Relaxed structures from a DFT study of Al(Me-amd)(CH3)2 adsorbed on Al/Cu-terminated η2-CuAl(001) (axes b < c < a)

They can include metastable forms and reference structures, such as a clean host or a free molecule. Learned potentials proposed many of the starting structures, and made any amorphous part.

A slab (Al61C6Cu55H15N2), relaxed in rev-vdW-DF2 with the first 80 atoms held:
139
Lattice="11.861 0 0 -5.7262 10.3872 0 0 0 30" pbc="T T F"
Al 3.222 1.439 6
Cu 5.719 1.651 6.026
Al -0.295 3.516 6
Cu 2.202 3.728 6.026
Al 8.048 5.594 6
Cu -1.315 5.806 6.026
Al 4.531 7.671 6
Cu 7.028 7.883 6.026
Al 1.013 9.749 6
Cu 3.511 9.961 6.026
Al 8.217 1.863 6.053
Al 4.699 3.94 6.053
Al 1.182 6.018 6.053
Al -2.335 8.095 6.053
Al 6.008 10.173 6.053
Cu 1.074 1.818 7.314
Cu 9.417 3.895 7.314
Cu 5.9 5.973 7.314
Cu 2.382 8.05 7.314
Cu -1.135 10.128 7.314
Cu 10.333 1.429 7.399
Cu 6.815 3.507 7.399
Cu 3.298 5.584 7.399
Cu -0.219 7.662 7.399
Cu -3.737 9.739 7.399
Al 5.745 1.694 8.638
Al 2.228 3.772 8.638
Al -1.29 5.849 8.638
Al 7.054 7.926 8.638
Al 3.536 10.004 8.638
Al 2.954 0.985 8.86
Al -0.563 3.063 8.86
Al 7.78 5.14 8.86
Al 4.263 7.217 8.86
Al 0.745 9.295 8.86
Al 0.163 0.276 9.083
Al 8.507 2.353 9.083
Al 4.989 4.431 9.083
Al 1.472 6.508 9.083
Al -2.046 8.586 9.083
Cu 7.436 0.541 10.321
Cu 3.919 2.618 10.321
Cu 0.401 4.696 10.321
Cu -3.116 6.773 10.321
Cu 5.227 8.851 10.321
Cu 4.834 0.152 10.406
Cu 1.317 2.229 10.406
Cu -2.201 4.307 10.406
Cu 6.143 6.384 10.406
Cu 2.625 8.462 10.406
Al 9.552 0.107 11.668
Cu 0.189 0.319 11.694
Al 2.686 0.531 11.72
Al 6.035 2.185 11.668
Cu 8.532 2.397 11.694
Al -0.832 2.608 11.72
Al 2.517 4.262 11.668
Cu 5.015 4.474 11.694
Al 7.512 4.686 11.72
Al -1 6.34 11.668
Cu 1.497 6.551 11.694
Al 3.995 6.763 11.72
Al -4.518 8.417 11.668
Cu -2.02 8.629 11.694
Al 0.477 8.841 11.72
Cu 7.404 0.486 12.982
Cu 3.886 2.564 12.982
Cu 0.369 4.641 12.982
Cu -3.148 6.718 12.982
Cu 5.195 8.796 12.982
Cu 4.802 0.097 13.067
Cu 1.284 2.175 13.067
Cu -2.233 4.252 13.067
Cu 6.111 6.33 13.067
Cu 2.593 8.407 13.067
Al 0.214 0.362 14.305
Al 8.557 2.44 14.305
Al 5.04 4.517 14.305
Al 1.523 6.595 14.305
Al -1.995 8.672 14.305
Al 5.789 1.766 14.549
Al 2.28 3.84 14.512
Al 7.086 7.991 14.541
Al 3.568 10.08 14.525
Al -1.26 5.886 14.556
Al -0.516 3.083 14.725
Al 4.253 7.261 14.713
Al 2.983 1.026 14.76
Al 7.812 5.196 14.794
Al 0.769 9.355 14.751
Cu -0.326 7.536 16.036
Cu 10.227 1.308 16.07
Cu 6.755 3.389 16.096
Cu 0.648 5.135 16.149
Cu 3.228 5.421 16.069
Cu -2.872 7.187 16.108
Cu 5.472 9.291 16.14
Cu -3.798 9.563 16.109
Cu 7.686 0.992 16.197
Cu 4.202 3.041 16.203
Al 1.891 7.236 17.049
Al 0.582 1.007 17.069
Al 8.959 3.146 17.146
Al 5.456 5.188 17.136
Cu -0.475 3.242 17.215
Cu 4.327 7.372 17.189
Cu 3.045 1.086 17.263
Al 5.476 1.22 17.291
Al 1.998 3.358 17.25
Cu 0.821 9.43 17.254
Al 3.303 9.618 17.299
Cu 7.92 5.368 17.373
Al 6.775 7.627 17.436
Al -1.69 9.095 17.408
Al -1.432 5.573 17.521
N -0.762 6.25 19.305
H 6.46 9.201 19.259
Al -3.485 6.788 19.353
N -1.985 8.225 19.37
C 6.726 8.185 19.59
H -0.092 4.308 19.686
H 1.209 5.509 19.72
C -0.895 7.467 19.796
H -3.142 9.931 19.8
H 5.796 7.657 19.851
C 0.155 5.333 19.997
C -2.27 9.413 20.218
H -1.439 10.134 20.206
H -4.596 8.344 20.542
H 0.275 9.074 20.57
H 1 7.474 20.821
C 0.055 8.025 20.811
H 0.042 5.413 21.088
H -2.79 5.072 21.179
C 8.416 5.956 21.151
H -2.483 9.123 21.26
H 7.403 5.615 21.422
H -0.379 7.998 21.825
H -3.113 6.65 21.945

A slab (Al61C6Cu55H15N2), relaxed in rev-vdW-DF2 with the first 80 atoms held:
139
Lattice="11.861 0 0 -5.7262 10.3872 0 0 0 30" pbc="T T F"
Al 3.222 1.439 6
Cu 5.719 1.651 6.026
Al -0.295 3.516 6
Cu 2.202 3.728 6.026
Al 8.048 5.594 6
Cu -1.315 5.806 6.026
Al 4.531 7.671 6
Cu 7.028 7.883 6.026
Al 1.013 9.749 6
Cu 3.511 9.961 6.026
Al 8.217 1.863 6.053
Al 4.699 3.94 6.053
Al 1.182 6.018 6.053
Al -2.335 8.095 6.053
Al 6.008 10.173 6.053
Cu 1.074 1.818 7.314
Cu 9.417 3.895 7.314
Cu 5.9 5.973 7.314
Cu 2.382 8.05 7.314
Cu -1.135 10.128 7.314
Cu 10.333 1.429 7.399
Cu 6.815 3.507 7.399
Cu 3.298 5.584 7.399
Cu -0.219 7.662 7.399
Cu -3.737 9.739 7.399
Al 5.745 1.694 8.638
Al 2.228 3.772 8.638
Al -1.29 5.849 8.638
Al 7.054 7.926 8.638
Al 3.536 10.004 8.638
Al 2.954 0.985 8.86
Al -0.563 3.063 8.86
Al 7.78 5.14 8.86
Al 4.263 7.217 8.86
Al 0.745 9.295 8.86
Al 0.163 0.276 9.083
Al 8.507 2.353 9.083
Al 4.989 4.431 9.083
Al 1.472 6.508 9.083
Al -2.046 8.586 9.083
Cu 7.436 0.541 10.321
Cu 3.919 2.618 10.321
Cu 0.401 4.696 10.321
Cu -3.116 6.773 10.321
Cu 5.227 8.851 10.321
Cu 4.834 0.152 10.406
Cu 1.317 2.229 10.406
Cu -2.201 4.307 10.406
Cu 6.143 6.384 10.406
Cu 2.625 8.462 10.406
Al 9.552 0.107 11.668
Cu 0.189 0.319 11.694
Al 2.686 0.531 11.72
Al 6.035 2.185 11.668
Cu 8.532 2.397 11.694
Al -0.832 2.608 11.72
Al 2.517 4.262 11.668
Cu 5.015 4.474 11.694
Al 7.512 4.686 11.72
Al -1 6.34 11.668
Cu 1.497 6.551 11.694
Al 3.995 6.763 11.72
Al -4.518 8.417 11.668
Cu -2.02 8.629 11.694
Al 0.477 8.841 11.72
Cu 7.404 0.486 12.982
Cu 3.886 2.564 12.982
Cu 0.369 4.641 12.982
Cu -3.148 6.718 12.982
Cu 5.195 8.796 12.982
Cu 4.802 0.097 13.067
Cu 1.284 2.175 13.067
Cu -2.233 4.252 13.067
Cu 6.111 6.33 13.067
Cu 2.593 8.407 13.067
Al 0.214 0.362 14.305
Al 8.557 2.44 14.305
Al 5.04 4.517 14.305
Al 1.523 6.595 14.305
Al -1.995 8.672 14.305
Al 2.279 3.842 14.536
Al -1.252 5.912 14.528
Al 7.09 8.006 14.537
Al 5.725 1.748 14.575
Al 3.593 10.013 14.575
Al -0.537 3.115 14.741
Al 7.814 5.189 14.74
Al 0.746 9.296 14.651
Al 2.956 1.063 14.777
Al 4.33 7.258 14.777
Cu 7.662 0.924 15.961
Cu 10.239 1.309 16.034
Cu 6.756 3.367 16.032
Cu -0.307 7.515 16.046
Cu 3.22 5.459 16.076
Cu -3.807 9.61 16.078
Cu 0.66 5.136 16.185
Cu -2.856 7.212 16.185
Cu 4.242 3.059 16.266
Cu 5.457 9.347 16.267
Al 0.614 1.012 17.098
Al 5.416 5.181 17.097
Al 1.929 7.296 17.07
Al -1.58 9.36 17.083
Cu 0.84 9.46 17.092
Cu -0.49 3.193 17.236
Cu 7.859 5.266 17.235
Cu 3.14 1.16 17.297
Al 2.012 3.386 17.307
Al -1.578 5.361 17.252
Cu 4.328 7.465 17.298
Al 6.821 7.552 17.308
Al 8.788 2.829 17.416
Al 5.784 1.408 17.591
Al 3.262 9.899 17.592
C 8.246 1.917 19.195
N 8.771 0.459 19.341
N 6.714 1.692 19.338
H 0.227 8.185 19.259
H 6.095 3.729 19.641
H 10.858 0.877 19.654
C 10.028 0.313 20.117
H 4.914 2.478 20.106
C 5.987 2.731 20.106
H 4.585 9.635 20.124
H 9.885 2.952 20.155
H 8.377 3.849 20.16
C 0.303 8.755 20.194
Al 7.107 0.025 20.341
C 8.798 2.84 20.285
H -0.732 9.012 20.492
H 0.688 8.064 20.967
H 9.919 0.644 21.16
H 6.323 2.795 21.151
H 8.607 2.513 21.318
C 7.312 0.333 22.29
H 7.727 1.284 22.652
H 2.215 9.917 22.715
H 6.324 0.214 22.769

A slab (Al61C6Cu55H15N2), relaxed in rev-vdW-DF2 with the first 80 atoms held:
139
Lattice="11.861 0 0 -5.7262 10.3872 0 0 0 30" pbc="T T F"
Al 3.222 1.439 6
Cu 5.719 1.651 6.026
Al -0.295 3.516 6
Cu 2.202 3.728 6.026
Al 8.048 5.594 6
Cu -1.315 5.806 6.026
Al 4.531 7.671 6
Cu 7.028 7.883 6.026
Al 1.013 9.749 6
Cu 3.511 9.961 6.026
Al 8.217 1.863 6.053
Al 4.699 3.94 6.053
Al 1.182 6.018 6.053
Al -2.335 8.095 6.053
Al 6.008 10.173 6.053
Cu 1.074 1.818 7.314
Cu 9.417 3.895 7.314
Cu 5.9 5.973 7.314
Cu 2.382 8.05 7.314
Cu -1.135 10.128 7.314
Cu 10.333 1.429 7.399
Cu 6.815 3.507 7.399
Cu 3.298 5.584 7.399
Cu -0.219 7.662 7.399
Cu -3.737 9.739 7.399
Al 5.745 1.694 8.638
Al 2.228 3.772 8.638
Al -1.29 5.849 8.638
Al 7.054 7.926 8.638
Al 3.536 10.004 8.638
Al 2.954 0.985 8.86
Al -0.563 3.063 8.86
Al 7.78 5.14 8.86
Al 4.263 7.217 8.86
Al 0.745 9.295 8.86
Al 0.163 0.276 9.083
Al 8.507 2.353 9.083
Al 4.989 4.431 9.083
Al 1.472 6.508 9.083
Al -2.046 8.586 9.083
Cu 7.436 0.541 10.321
Cu 3.919 2.618 10.321
Cu 0.401 4.696 10.321
Cu -3.116 6.773 10.321
Cu 5.227 8.851 10.321
Cu 4.834 0.152 10.406
Cu 1.317 2.229 10.406
Cu -2.201 4.307 10.406
Cu 6.143 6.384 10.406
Cu 2.625 8.462 10.406
Al 9.552 0.107 11.668
Cu 0.189 0.319 11.694
Al 2.686 0.531 11.72
Al 6.035 2.185 11.668
Cu 8.532 2.397 11.694
Al -0.832 2.608 11.72
Al 2.517 4.262 11.668
Cu 5.015 4.474 11.694
Al 7.512 4.686 11.72
Al -1 6.34 11.668
Cu 1.497 6.551 11.694
Al 3.995 6.763 11.72
Al -4.518 8.417 11.668
Cu -2.02 8.629 11.694
Al 0.477 8.841 11.72
Cu 7.404 0.486 12.982
Cu 3.886 2.564 12.982
Cu 0.369 4.641 12.982
Cu -3.148 6.718 12.982
Cu 5.195 8.796 12.982
Cu 4.802 0.097 13.067
Cu 1.284 2.175 13.067
Cu -2.233 4.252 13.067
Cu 6.111 6.33 13.067
Cu 2.593 8.407 13.067
Al 0.214 0.362 14.305
Al 8.557 2.44 14.305
Al 5.04 4.517 14.305
Al 1.523 6.595 14.305
Al -1.995 8.672 14.305
Al 5.775 1.78 14.518
Al 2.28 3.845 14.533
Al 7.095 7.993 14.535
Al 3.602 10.074 14.508
Al -1.279 5.897 14.557
Al -0.517 3.091 14.742
Al 7.782 5.198 14.743
Al 4.281 7.262 14.746
Al 2.991 1.034 14.757
Al 0.782 9.354 14.771
Cu -0.281 7.52 16.02
Cu 7.694 0.966 16.133
Cu 10.239 1.29 16.079
Cu 6.75 3.362 16.084
Cu 0.638 5.125 16.117
Cu 3.175 5.467 16.108
Cu -3.821 9.6 16.074
Cu 4.186 3.065 16.195
Cu -2.825 7.216 16.212
Cu 5.473 9.287 16.198
Al 0.589 1.007 17.108
Al 8.981 3.138 17.11
Al 5.422 5.163 17.087
Al -1.606 9.295 17.119
Cu -0.461 3.235 17.235
Cu 7.915 5.317 17.233
Cu 4.299 7.358 17.242
Al 3.234 9.526 17.239
Cu 3.054 1.14 17.258
Al 5.529 1.294 17.309
Al 1.996 3.399 17.304
Al 6.814 7.536 17.303
Cu 0.824 9.439 17.29
Al -1.361 5.62 17.52
Al 1.7 7.066 17.478
N -0.933 5.934 19.424
N 1.313 6.694 19.441
H 3.373 7.101 19.619
H -3.012 5.819 19.66
Al 0.78 8.924 19.655
C 0.231 6.077 20.039
H -1.842 8.551 19.98
H 2.935 5.439 20.061
C 2.615 6.491 20.132
C -2.11 5.605 20.253
H -2.142 4.537 20.523
H 3.25 9.465 20.468
C -0.996 8.962 20.557
H -1.232 10.024 20.75
C 2.222 9.603 20.842
H 7.791 0.305 20.941
H -2.148 6.224 21.159
H 2.589 6.804 21.183
H 1.263 4.883 21.485
C 0.413 5.581 21.451
H -0.99 8.458 21.541
H -0.467 5.052 21.821
H 2.176 9.184 21.863
H 0.642 6.407 22.142

A slab (Al61C6Cu55H15N2), relaxed in rev-vdW-DF2 with the first 80 atoms held:
139
Lattice="11.861 0 0 -5.7262 10.3872 0 0 0 30" pbc="T T F"
Al 3.222 1.439 6
Cu 5.719 1.651 6.026
Al -0.295 3.516 6
Cu 2.202 3.728 6.026
Al 8.048 5.594 6
Cu -1.315 5.806 6.026
Al 4.531 7.671 6
Cu 7.028 7.883 6.026
Al 1.013 9.749 6
Cu 3.511 9.961 6.026
Al 8.217 1.863 6.053
Al 4.699 3.94 6.053
Al 1.182 6.018 6.053
Al -2.335 8.095 6.053
Al 6.008 10.173 6.053
Cu 1.074 1.818 7.314
Cu 9.417 3.895 7.314
Cu 5.9 5.973 7.314
Cu 2.382 8.05 7.314
Cu -1.135 10.128 7.314
Cu 10.333 1.429 7.399
Cu 6.815 3.507 7.399
Cu 3.298 5.584 7.399
Cu -0.219 7.662 7.399
Cu -3.737 9.739 7.399
Al 5.745 1.694 8.638
Al 2.228 3.772 8.638
Al -1.29 5.849 8.638
Al 7.054 7.926 8.638
Al 3.536 10.004 8.638
Al 2.954 0.985 8.86
Al -0.563 3.063 8.86
Al 7.78 5.14 8.86
Al 4.263 7.217 8.86
Al 0.745 9.295 8.86
Al 0.163 0.276 9.083
Al 8.507 2.353 9.083
Al 4.989 4.431 9.083
Al 1.472 6.508 9.083
Al -2.046 8.586 9.083
Cu 7.436 0.541 10.321
Cu 3.919 2.618 10.321
Cu 0.401 4.696 10.321
Cu -3.116 6.773 10.321
Cu 5.227 8.851 10.321
Cu 4.834 0.152 10.406
Cu 1.317 2.229 10.406
Cu -2.201 4.307 10.406
Cu 6.143 6.384 10.406
Cu 2.625 8.462 10.406
Al 9.552 0.107 11.668
Cu 0.189 0.319 11.694
Al 2.686 0.531 11.72
Al 6.035 2.185 11.668
Cu 8.532 2.397 11.694
Al -0.832 2.608 11.72
Al 2.517 4.262 11.668
Cu 5.015 4.474 11.694
Al 7.512 4.686 11.72
Al -1 6.34 11.668
Cu 1.497 6.551 11.694
Al 3.995 6.763 11.72
Al -4.518 8.417 11.668
Cu -2.02 8.629 11.694
Al 0.477 8.841 11.72
Cu 7.404 0.486 12.982
Cu 3.886 2.564 12.982
Cu 0.369 4.641 12.982
Cu -3.148 6.718 12.982
Cu 5.195 8.796 12.982
Cu 4.802 0.097 13.067
Cu 1.284 2.175 13.067
Cu -2.233 4.252 13.067
Cu 6.111 6.33 13.067
Cu 2.593 8.407 13.067
Al 0.214 0.362 14.305
Al 8.557 2.44 14.305
Al 5.04 4.517 14.305
Al 1.523 6.595 14.305
Al -1.995 8.672 14.305
Al 5.785 1.768 14.534
Al -1.277 5.918 14.546
Al 7.097 7.995 14.533
Al 3.58 10.08 14.514
Al 2.285 3.818 14.554
Al 3.006 1.018 14.748
Al -0.543 3.098 14.728
Al 7.79 5.204 14.75
Al 4.282 7.262 14.748
Al 0.782 9.339 14.743
Cu 10.248 1.291 16.035
Cu 6.751 3.373 16.078
Cu 0.663 5.105 16.075
Cu 3.176 5.46 16.115
Cu -0.276 7.51 16.069
Cu -3.831 9.611 16.072
Cu 7.694 0.991 16.18
Cu 4.162 3.087 16.221
Cu -2.82 7.22 16.227
Cu 5.479 9.29 16.186
Al 0.585 1.029 17.134
Al 8.977 3.114 17.113
Al 5.444 5.173 17.083
Al -1.623 9.323 17.095
Cu 3.025 1.171 17.248
Cu -0.478 3.213 17.204
Cu 7.939 5.311 17.25
Cu 4.326 7.355 17.243
Cu 0.817 9.451 17.229
Al 3.244 9.533 17.217
Al 5.503 1.316 17.306
Al 6.827 7.541 17.306
Al 1.751 7.063 17.445
Al 2.005 3.461 17.504
Al -1.349 5.563 17.482
H 3.131 4.448 19.271
Al 0.102 3.806 19.401
N 1.323 6.919 19.4
N -0.748 5.79 19.494
C 2.234 3.954 19.689
H 3.354 7.337 19.699
H -2.587 4.83 19.848
C 0.178 6.682 20.016
H 2.554 3.014 20.163
H -2.628 6.565 20.188
C 2.398 7.524 20.211
C -2.007 5.66 20.277
H 2.289 8.617 20.303
H 1.944 4.65 20.501
C -0.398 2.985 21.129
H 0.121 2.015 21.215
H -1.477 2.78 21.206
H 2.448 7.071 21.213
H -1.816 5.434 21.335
C -0.137 7.357 21.326
H -1.177 7.707 21.327
H 0.512 8.22 21.496
H -0.103 3.587 22.006
H -0.027 6.667 22.179

A slab (Al61C6Cu55H15N2), relaxed in rev-vdW-DF2 with the first 80 atoms held:
139
Lattice="11.861 0 0 -5.7262 10.3872 0 0 0 30" pbc="T T F"
Al 3.222 1.439 6
Cu 5.719 1.651 6.026
Al -0.295 3.516 6
Cu 2.202 3.728 6.026
Al 8.048 5.594 6
Cu -1.315 5.806 6.026
Al 4.531 7.671 6
Cu 7.028 7.883 6.026
Al 1.013 9.749 6
Cu 3.511 9.961 6.026
Al 8.217 1.863 6.053
Al 4.699 3.94 6.053
Al 1.182 6.018 6.053
Al -2.335 8.095 6.053
Al 6.008 10.173 6.053
Cu 1.074 1.818 7.314
Cu 9.417 3.895 7.314
Cu 5.9 5.973 7.314
Cu 2.382 8.05 7.314
Cu -1.135 10.128 7.314
Cu 10.333 1.429 7.399
Cu 6.815 3.507 7.399
Cu 3.298 5.584 7.399
Cu -0.219 7.662 7.399
Cu -3.737 9.739 7.399
Al 5.745 1.694 8.638
Al 2.228 3.772 8.638
Al -1.29 5.849 8.638
Al 7.054 7.926 8.638
Al 3.536 10.004 8.638
Al 2.954 0.985 8.86
Al -0.563 3.063 8.86
Al 7.78 5.14 8.86
Al 4.263 7.217 8.86
Al 0.745 9.295 8.86
Al 0.163 0.276 9.083
Al 8.507 2.353 9.083
Al 4.989 4.431 9.083
Al 1.472 6.508 9.083
Al -2.046 8.586 9.083
Cu 7.436 0.541 10.321
Cu 3.919 2.618 10.321
Cu 0.401 4.696 10.321
Cu -3.116 6.773 10.321
Cu 5.227 8.851 10.321
Cu 4.834 0.152 10.406
Cu 1.317 2.229 10.406
Cu -2.201 4.307 10.406
Cu 6.143 6.384 10.406
Cu 2.625 8.462 10.406
Al 9.552 0.107 11.668
Cu 0.189 0.319 11.694
Al 2.686 0.531 11.72
Al 6.035 2.185 11.668
Cu 8.532 2.397 11.694
Al -0.832 2.608 11.72
Al 2.517 4.262 11.668
Cu 5.015 4.474 11.694
Al 7.512 4.686 11.72
Al -1 6.34 11.668
Cu 1.497 6.551 11.694
Al 3.995 6.763 11.72
Al -4.518 8.417 11.668
Cu -2.02 8.629 11.694
Al 0.477 8.841 11.72
Cu 7.404 0.486 12.982
Cu 3.886 2.564 12.982
Cu 0.369 4.641 12.982
Cu -3.148 6.718 12.982
Cu 5.195 8.796 12.982
Cu 4.802 0.097 13.067
Cu 1.284 2.175 13.067
Cu -2.233 4.252 13.067
Cu 6.111 6.33 13.067
Cu 2.593 8.407 13.067
Al 0.214 0.362 14.305
Al 8.557 2.44 14.305
Al 5.04 4.517 14.305
Al 1.523 6.595 14.305
Al -1.995 8.672 14.305
Al 5.788 1.785 14.505
Al 2.263 3.84 14.546
Al -1.252 5.909 14.54
Al 7.088 8.007 14.533
Al 3.559 10.022 14.601
Al 4.317 7.242 14.734
Al 0.751 9.358 14.743
Al 2.993 1.039 14.758
Al -0.53 3.123 14.764
Al 7.812 5.196 14.765
Cu -0.296 7.527 16.05
Cu 10.252 1.301 16.066
Cu 6.734 3.368 16.081
Cu 3.203 5.464 16.086
Cu -3.809 9.603 16.082
Cu 7.727 0.964 16.157
Cu 4.181 3.072 16.183
Cu 0.671 5.168 16.216
Cu -2.854 7.223 16.187
Cu 5.456 9.332 16.218
Al 0.616 1.041 17.063
Al 8.943 3.091 17.104
Al 5.413 5.181 17.1
Al -1.595 9.308 17.143
Al 1.913 7.295 17.166
Cu 4.345 7.413 17.221
Cu 0.859 9.464 17.233
Cu 3.067 1.15 17.265
Al 5.535 1.298 17.259
Cu -0.464 3.242 17.272
Al 2.015 3.406 17.338
Cu 7.871 5.308 17.273
Al -1.515 5.487 17.334
Al 6.811 7.558 17.295
Al 3.309 9.694 17.657
H 11.369 0.793 19.498
H 5.576 9.399 19.454
N 3.681 10.285 19.471
Al 0.831 8.972 19.677
C 5.09 10.292 19.872
H 1.607 6.472 20.005
H -1.451 7.814 20.015
H -1.776 9.561 20.004
C 8.56 0.628 20.232
H 3.017 7.539 20.199
N 7.275 0.298 20.3
C -1.05 8.795 20.33
H 6.353 2.226 20.434
C 1.934 7.46 20.378
H 10.098 2.08 20.727
H 8.44 2.706 20.743
H 5.327 0.837 20.855
C 6.343 1.24 20.93
C 9.064 1.833 20.986
H 5.198 10.255 20.966
H -1.067 8.792 21.436
H 1.775 7.433 21.474
H 6.572 1.391 21.998
H 8.994 1.685 22.076
